Simulation summary

Ag16Be8HfSi7Te32 (I-4) / HSEsol / total magnetic moment per atom 0.00 μB/atom
Ti2ReIn(001) surface (#123) / r²SCAN / E_surf 1.43 J/m2